Calculations on a tantalum atom occupying a gallium lattice site ($\mathrm{Ta_{Ga}}$) in rhombohedral zinc indium gallium oxide (ZnInGaO$_4$) (space group R3m, rhombohedral) (ordered model, charge +2, no free-carrier scattering, 1e20 defects/cm³) with r2SCAN + T-matrix and Boltzmann transport (remark: this method missed its lab check on dopants that give free carriers; the defect's scattering is probably a little low; the real, disordered material conducts heat much less well) yield an avg. phonon-defect relaxation rate 1/τ$_{def}$ (f = 1.5 THz) of 3.8 ns⁻¹.
Calculations on a calcium atom occupying a carbon lattice site ($\mathrm{Ca_{C}}$) in 4H-SiC (4H polytype, hexagonal (h) C site, charge +3, 1 unpaired electron, Ca relaxed off the site, no free-carrier scattering, 1e20 defects/cm³) with PBEsol (partly with r2SCAN force constants) + T-matrix and Boltzmann transport (remark: the same calculation in r2SCAN missed its lab check on dopants that give free carriers; the defect's scattering is probably a little low; leaves out scattering by the defect's spin or reorientation; rough, as its electronic state depends on the k-points) yield an avg. phonon-defect relaxation rate 1/τ$_{def}$ (f = 2 THz) of 1.9 ns⁻¹, an avg. phonon-defect relaxation rate 1/τ$_{def}$ (f = 3 THz) of 260 ns⁻¹, an avg. phonon-defect relaxation rate 1/τ$_{def}$ (f = 4 THz) of 48 ns⁻¹, an avg. phonon-defect relaxation rate 1/τ$_{def}$ (f = 6 THz) of 170 ns⁻¹, an avg. phonon-defect relaxation rate 1/τ$_{def}$ (f = 8 THz) of 200 ns⁻¹ and an avg. phonon-defect relaxation rate 1/τ$_{def}$ (f = 12 THz) of 180 ns⁻¹.
With HSE06 (partly with r2SCAN force constants) + T-matrix and Boltzmann transport, we obtain for an iron atom occupying a gallium lattice site ($\mathrm{Fe_{Ga}}$) in alpha-Ga$_2$O$_3$ (space group R-3c, rhombohedral) (charge +2, 3 unpaired electrons, no free-carrier scattering, 1e20 defects/cm³) (remark: the same calculation in r2SCAN missed its lab check on dopants that give free carriers; the defect's scattering is probably a little low; leaves out scattering by the defect's spin or reorientation) an avg. phonon-defect relaxation rate 1/τ$_{def}$ (f = 1.5 THz) of 1.9 ns⁻¹, an avg. phonon-defect relaxation rate 1/τ$_{def}$ (f = 2 THz) of 7.7 ns⁻¹, an avg. phonon-defect relaxation rate 1/τ$_{def}$ (f = 3 THz) of 83 ns⁻¹, an avg. phonon-defect relaxation rate 1/τ$_{def}$ (f = 4 THz) of 74 ns⁻¹, an avg. phonon-defect relaxation rate 1/τ$_{def}$ (f = 6 THz) of 86 ns⁻¹ and an avg. phonon-defect relaxation rate 1/τ$_{def}$ (f = 8 THz) of 110 ns⁻¹.
With r2SCAN + T-matrix and Boltzmann transport, we obtain for an iron interstitial ($\mathrm{Fe_{i}}$) in rutile SnO$_2$ (charge +2, 4 unpaired electrons, no free-carrier scattering, 1e20 defects/cm³) (remark: this method missed its lab check on dopants that give free carriers; the defect's scattering is probably a little low; leaves out scattering by the defect's spin or reorientation) an avg. phonon-defect relaxation rate 1/τ$_{def}$ (f = 1.5 THz) of 2.7 ns⁻¹, an avg. phonon-defect relaxation rate 1/τ$_{def}$ (f = 2 THz) of 11 ns⁻¹, an avg. phonon-defect relaxation rate 1/τ$_{def}$ (f = 3 THz) of 120 ns⁻¹, an avg. phonon-defect relaxation rate 1/τ$_{def}$ (f = 4 THz) of 100 ns⁻¹, an avg. phonon-defect relaxation rate 1/τ$_{def}$ (f = 6 THz) of 120 ns⁻¹ and an avg. phonon-defect relaxation rate 1/τ$_{def}$ (f = 8 THz) of 120 ns⁻¹.
With PBEsol (partly with r2SCAN force constants) + T-matrix and Boltzmann transport, we obtain for a titanium interstitial ($\mathrm{Ti_{i}}$) in zinc-blende GaAs (charge +1, 3 unpaired electrons, no free-carrier scattering, 1e20 defects/cm³) (remark: the same calculation in r2SCAN missed its lab check on dopants that give free carriers; the defect's scattering is probably a little low; leaves out scattering by the defect's spin or reorientation) an avg. phonon-defect relaxation rate 1/τ$_{def}$ (f = 0.5 THz) of 0.025 ns⁻¹, an avg. phonon-defect relaxation rate 1/τ$_{def}$ (f = 1 THz) of 0.54 ns⁻¹, an avg. phonon-defect relaxation rate 1/τ$_{def}$ (f = 1.5 THz) of 8.1 ns⁻¹, an avg. phonon-defect relaxation rate 1/τ$_{def}$ (f = 2 THz) of 62 ns⁻¹, an avg. phonon-defect relaxation rate 1/τ$_{def}$ (f = 3 THz) of 69 ns⁻¹ and an avg. phonon-defect relaxation rate 1/τ$_{def}$ (f = 4 THz) of 150 ns⁻¹.
With r2SCAN + T-matrix and Boltzmann transport, we obtain for S on N's site in beta-Si3N4 (space group P63/m) (2c (on the threefold axis) N site, charge -1, no free-carrier scattering, 1e20 defects/cm³) (remark: this method missed its lab check on dopants that give free carriers; the defect's scattering is probably a little low; this method makes the pure crystal's conductivity far too high) an avg. phonon-defect relaxation rate 1/τ$_{def}$ (f = 2 THz) of 0.58 ns⁻¹, an avg. phonon-defect relaxation rate 1/τ$_{def}$ (f = 3 THz) of 7.7 ns⁻¹, an avg. phonon-defect relaxation rate 1/τ$_{def}$ (f = 4 THz) of 12 ns⁻¹, an avg. phonon-defect relaxation rate 1/τ$_{def}$ (f = 6 THz) of 180 ns⁻¹, an avg. phonon-defect relaxation rate 1/τ$_{def}$ (f = 8 THz) of 170 ns⁻¹ and an avg. phonon-defect relaxation rate 1/τ$_{def}$ (f = 12 THz) of 140 ns⁻¹.
Calculations on a nitrogen atom occupying a tellurium lattice site ($\mathrm{N_{Te}}$) in cubic zinc telluride (ZnTe) (space group F-43m, cubic) (charge -1, no free-carrier scattering, 1e20 defects/cm³) with PBEsol (partly with r2SCAN force constants) + T-matrix and Boltzmann transport (remark: the same calculation in r2SCAN missed its lab check on dopants that give free carriers; the defect's scattering is probably a little low) yield an avg. phonon-defect relaxation rate 1/τ$_{def}$ (f = 0.5 THz) of 0.14 ns⁻¹, an avg. phonon-defect relaxation rate 1/τ$_{def}$ (f = 1 THz) of 3.6 ns⁻¹, an avg. phonon-defect relaxation rate 1/τ$_{def}$ (f = 1.5 THz) of 37 ns⁻¹ and an avg. phonon-defect relaxation rate 1/τ$_{def}$ (f = 2 THz) of 87 ns⁻¹.
With r2SCAN + T-matrix and Boltzmann transport, we obtain for a silicon interstitial ($\mathrm{Si_{i}}$) in cubic In$_2$O$_3$ (charge +4, no free-carrier scattering, 1e20 defects/cm³) (remark: this method missed its lab check on dopants that give free carriers; the defect's scattering is probably a little low) an avg. phonon-defect relaxation rate 1/τ$_{def}$ (f = 0.5 THz) of 0.31 ns⁻¹, an avg. phonon-defect relaxation rate 1/τ$_{def}$ (f = 1 THz) of 6.5 ns⁻¹, an avg. phonon-defect relaxation rate 1/τ$_{def}$ (f = 1.5 THz) of 50 ns⁻¹, an avg. phonon-defect relaxation rate 1/τ$_{def}$ (f = 2 THz) of 120 ns⁻¹, an avg. phonon-defect relaxation rate 1/τ$_{def}$ (f = 3 THz) of 180 ns⁻¹ and an avg. phonon-defect relaxation rate 1/τ$_{def}$ (f = 4 THz) of 160 ns⁻¹.
Calculations on a ruthenium interstitial ($\mathrm{Ru_{i}}$) in wurtzite AlN (space group P6$_3$mc, hexagonal) (charge +2, no free-carrier scattering, 1e20 defects/cm³) with r2SCAN + T-matrix and Boltzmann transport (remark: this method missed its lab check on dopants that give free carriers; the defect's scattering is probably a little low) yield an avg. phonon-defect relaxation rate 1/τ$_{def}$ (f = 2 THz) of 2.2 ns⁻¹, an avg. phonon-defect relaxation rate 1/τ$_{def}$ (f = 3 THz) of 14 ns⁻¹, an avg. phonon-defect relaxation rate 1/τ$_{def}$ (f = 4 THz) of 56 ns⁻¹, an avg. phonon-defect relaxation rate 1/τ$_{def}$ (f = 6 THz) of 240 ns⁻¹, an avg. phonon-defect relaxation rate 1/τ$_{def}$ (f = 8 THz) of 150 ns⁻¹ and an avg. phonon-defect relaxation rate 1/τ$_{def}$ (f = 12 THz) of 200 ns⁻¹.